DFT results

HSE06 on r2SCAN geometries run on a-Ga-Zn-O (cation ratio Ga:Zn = 1:2), Zn atom (bonded to 3 O; to 4 O without the defect; 2.36 Å from the defect) at an O vacancy (charge 0; the missing O was bonded to 3 Ga and 1 Zn; nearest metals Ga at 1.6 Å, Ga at 1.7 Å, Ga at 2.1 Å, Zn at 2.4 Å and Ga at 3.1 Å) (remark: such values missed their lab check; a learned potential made the glass) finished: ⁶⁷Zn quadrupolar coupling constant C_Q = 48.9 MHz
LAK on r2SCAN geometries run on amorphous In-Zn oxide (In:Zn = 2:1), Zn atom (bonded to 4 O at 1.94 to 2.06 Å), defect-free, quenched sample 8 (remark: such values missed their lab check; a learned potential made the glass; the sign means little, as η is near 1) finished: ⁶⁷Zn quadrupolar coupling constant C_Q = 16.6 MHz
r2SCAN meta-GGA run on a-Ga-Zn-O (cation ratio Ga:Zn = 1:5), Zn atom (bonded to 4 O; 3.36 Å from the defect) at an O vacancy (charge 0; the missing O was bonded to 1 Ga and 3 Zn; nearest metals Zn at 1.5 Å, Zn at 1.6 Å, Zn at 1.6 Å, Ga at 2.6 Å and Zn at 3.2 Å) (remark: such values missed their lab check; a learned potential made the glass) finished: ⁶⁷Zn quadrupolar coupling constant C_Q = 20.1 MHz, electric field gradient asymmetry parameter = 0.84
r2SCAN meta-GGA run on amorphous 1:3:6 indium-gallium-zinc oxide, Zn atom (bonded to 5 O; to 4 O without the defect; 3.01 Å from the defect) at interstitial H (charge -1; as a hydroxyl; nearest metals Zn at 2.4 Å, Ga at 2.4 Å, Zn at 2.5 Å, Zn at 2.6 Å and Ga at 2.6 Å) (remark: such values missed their lab check; a learned potential made the glass; metals trap two of the electrons, and in HSE06 such forms are almost never as stable as charge +1; includes a lasting rearrangement of the glass) finished: ⁶⁷Zn quadrupolar coupling constant C_Q = -7.9 MHz, electric field gradient asymmetry parameter = 0.16
r2SCAN meta-GGA run on a-Ga-Zn-O (cation ratio Ga:Zn = 1:1), Zn atom (with a share of the trapped electrons; neighbours O at 1.95, 2.04 and 2.34 Å; nearest metal Ga at 2.41 Å; 2.73 Å from the defect) at interstitial H (charge -1; as a hydroxyl; nearest metals Zn at 2.2 Å, Ga at 2.5 Å, Zn at 2.5 Å, Zn at 2.7 Å and Ga at 3.0 Å) (remark: such values missed their lab check; a learned potential made the glass; metals trap two of the electrons; the sign means little, as η is near 1) finished: ⁶⁷Zn quadrupolar coupling constant C_Q = 26.8 MHz, electric field gradient asymmetry parameter = 0.91
HSE06 on r2SCAN geometries run on amorphous In-Ga-Zn oxide (In:Ga:Zn = 2:1:3), Zn atom (bonded to 4 O; 2.62 Å from the defect) at an O vacancy holding one H (charge +1; as H on metal; the missing O was bonded to 1 In and 2 Zn; nearest metals Zn at 1.8 Å, In at 2.0 Å, Zn at 2.6 Å, Zn at 3.4 Å and Zn at 3.4 Å) (remark: such values missed their lab check; a learned potential made the glass) finished: ⁶⁷Zn quadrupolar coupling constant C_Q = 27.5 MHz
r2SCAN meta-GGA run on amorphous InGaZnO4 (cooled at 3 K/ps), Zn atom (bonded to 4 O; 3.04 Å from the defect) at interstitial H (charge +1; as a hydroxyl; nearest metals Ga at 2.4 Å, Zn at 2.5 Å, In at 2.9 Å, Zn at 3.0 Å and Ga at 3.3 Å) (remark: such values missed their lab check; a learned potential made the glass) finished: ⁶⁷Zn quadrupolar coupling constant C_Q = -16.2 MHz, electric field gradient asymmetry parameter = 0.46
r2SCAN meta-GGA run on amorphous 3:2:1 indium-gallium-zinc oxide, Zn atom (bonded to 3 O and 1 H; to 4 O without the defect; 1.82 Å from the defect) at an O vacancy holding two H (charge +2; as one H on metal and a hydroxyl; the missing O was bonded to 2 In, 1 Ga and 1 Zn; nearest metals Zn at 1.8 Å, Ga at 1.9 Å, In at 2.8 Å, In at 2.8 Å and In at 3.2 Å) (remark: such values missed their lab check; a learned potential made the glass) finished: ⁶⁷Zn quadrupolar coupling constant C_Q = 22.4 MHz, electric field gradient asymmetry parameter = 0.36
HSE06 on r2SCAN geometries run on a-Ga-Zn-O (cation ratio Ga:Zn = 2:1), Zn atom (bonded to 4 O; 3.95 Å from the defect) at an O vacancy (charge +2; the missing O was bonded to 2 Ga and 1 Zn; nearest metals Ga at 2.1 Å, Zn at 2.1 Å, Ga at 2.5 Å, Zn at 2.8 Å and Ga at 3.1 Å) (remark: such values missed their lab check; a learned potential made the glass; includes a lasting rearrangement of the glass) finished: ⁶⁷Zn quadrupolar coupling constant C_Q = -20.0 MHz
HSE06 on r2SCAN geometries run on amorphous 1:4:1 indium-gallium-zinc oxide, Zn atom (bonded to 4 O; 2.44 Å from the defect) at interstitial H (charge +1; as a hydroxyl; nearest metals Ga at 2.4 Å, Ga at 2.4 Å, Zn at 2.4 Å, Ga at 2.8 Å and Zn at 3.1 Å) (remark: such values missed their lab check; a learned potential made the glass) finished: ⁶⁷Zn quadrupolar coupling constant C_Q = -36.1 MHz
r2SCAN meta-GGA run on amorphous In-Zn oxide (In:Zn = 1:5), Zn atom (bonded to 4 O; 2.72 Å from the defect) at interstitial H (charge +1; as a hydroxyl; nearest metals Zn at 2.3 Å, Zn at 2.3 Å, Zn at 2.6 Å, Zn at 2.6 Å and Zn at 2.7 Å) (remark: such values missed their lab check; a learned potential made the glass) finished: ⁶⁷Zn quadrupolar coupling constant C_Q = 19.0 MHz, electric field gradient asymmetry parameter = 0.03
LAK on r2SCAN geometries run on a-In-Zn-O (cation ratio In:Zn = 5:1), Zn atom (bonded to 4 O at 1.84 to 2.05 Å), non-defective cell, melt-quench realization 4 (remark: such values missed their lab check; a learned potential made the glass) finished: ⁶⁷Zn quadrupolar coupling constant C_Q = -26.3 MHz
HSE06 on r2SCAN geometries run on amorphous In-Ga-Zn oxide (In:Ga:Zn = 1:1:2), Zn atom (neighbours O at 1.92, 1.96, 2.06 and 2.09 Å; nearest metal Zn at 2.95 Å; 2.49 Å from the defect) at interstitial H (charge +1; as a hydroxyl; nearest metals Zn at 2.4 Å, Zn at 2.4 Å, Zn at 2.5 Å, In at 2.7 Å and Zn at 2.8 Å) (remark: such values missed their lab check; a learned potential made the glass; includes a lasting rearrangement of the glass) finished: ⁶⁷Zn quadrupolar coupling constant C_Q = -21.9 MHz, electric field gradient asymmetry parameter = 0.65
r2SCAN meta-GGA run on amorphous 5:1:6 indium-gallium-zinc oxide, Zn atom (bonded to 4 O; 2.24 Å from the defect) at an O vacancy with one H 2.7 Å away (charge -1; as H on metal; the missing O was bonded to 1 In and 3 Zn; the metals nearest to the vacant site are Zn at 1.6 Å, Zn at 1.8 Å, In at 2.0 Å, Zn at 2.2 Å and Zn at 3.1 Å) (remark: such values missed their lab check; a learned potential made the glass; it may ionize in a larger cell; metals trap two of the electrons, and in HSE06 such forms are almost never as stable as charge +1) finished: ⁶⁷Zn quadrupolar coupling constant C_Q = -28.3 MHz, electric field gradient asymmetry parameter = 0.62
r2SCAN with semicore states run on a-In-Zn-O (cation ratio In:Zn = 1:3), Zn atom (bonded to 5 O at 1.96 to 2.16 Å), non-defective cell, melt-quench realization 6 (remark: such values missed their lab check; a learned potential made the glass) finished: ⁶⁷Zn quadrupolar coupling constant C_Q = 26.5 MHz
LAK on r2SCAN geometries run on amorphous In-Zn oxide (In:Zn = 1:2), Zn atom (bonded to 5 O; 3.63 Å from the defect) at interstitial H (charge +1; as a hydroxyl; nearest metals Zn at 2.5 Å, In at 2.6 Å, Zn at 2.6 Å, Zn at 2.6 Å and In at 3.0 Å) (remark: such values missed their lab check; a learned potential made the glass; includes a lasting rearrangement of the glass; the sign means little, as η is near 1) finished: ⁶⁷Zn quadrupolar coupling constant C_Q = -12.6 MHz
LAK on r2SCAN geometries run on amorphous 2:1:2 indium-gallium-zinc oxide, Zn atom (bonded to 5 O at 1.96 to 2.20 Å), non-defective cell, melt-quench realization 7 (remark: such values missed their lab check; a learned potential made the glass) finished: ⁶⁷Zn quadrupolar coupling constant C_Q = 11.0 MHz
HSE06 on r2SCAN geometries run on amorphous 1:1:4 indium-gallium-zinc oxide, Zn atom (bonded to 4 O; 3.26 Å from the defect) at an O vacancy holding one H (charge +1; as H on metal; the missing O was bonded to 2 In and 2 Zn; nearest metals In at 1.9 Å, Zn at 2.0 Å, Zn at 2.2 Å, In at 3.0 Å and Ga at 3.0 Å) (remark: such values missed their lab check; a learned potential made the glass) finished: ⁶⁷Zn quadrupolar coupling constant C_Q = 39.0 MHz
HSE06 on r2SCAN geometries run on amorphous In-Ga-Zn oxide (In:Ga:Zn = 2:1:1), Zn atom (bonded to 4 O; 3.10 Å from the defect) at interstitial H (charge +1; as a hydroxyl; nearest metals Ga at 2.4 Å, Ga at 2.6 Å, Ga at 2.8 Å, In at 3.1 Å and Zn at 3.1 Å) (remark: such values missed their lab check; a learned potential made the glass) finished: ⁶⁷Zn quadrupolar coupling constant C_Q = -29.8 MHz
r2SCAN meta-GGA run on amorphous In-Ga-Zn oxide (In:Ga:Zn = 1:3:2), Zn atom (bonded to 4 O; 3.81 Å from the defect) (the lower in coupling of 2 such) at an O vacancy (charge 0; the missing O was bonded to 2 Ga and 1 Zn; nearest metals Ga at 1.5 Å, Ga at 1.6 Å, Zn at 1.9 Å, Ga at 3.5 Å and Zn at 3.5 Å) (remark: such values missed their lab check; a learned potential made the glass) finished: ⁶⁷Zn quadrupolar coupling constant C_Q = -26.8 MHz, electric field gradient asymmetry parameter = 0.57
LAK on r2SCAN geometries run on amorphous In-Ga-Zn oxide (In:Ga:Zn = 1:2:1), Zn atom (bonded to 4 O at 1.92 to 2.03 Å), defect-free, quenched sample 8 (remark: such values missed their lab check; a learned potential made the glass; the sign means little, as η is near 1) finished: ⁶⁷Zn quadrupolar coupling constant C_Q = -17.3 MHz
HSE06 on r2SCAN geometries run on a-In-Zn-O (cation ratio In:Zn = 1:1), Zn atom (bonded to 4 O; 3.81 Å from the defect) at an O vacancy (charge +2; the missing O was bonded to 4 In; nearest metals In at 2.6 Å, In at 2.7 Å, In at 2.7 Å, In at 2.8 Å and Zn at 3.4 Å) (remark: such values missed their lab check; a learned potential made the glass; includes a lasting rearrangement of the glass) finished: ⁶⁷Zn quadrupolar coupling constant C_Q = -24.4 MHz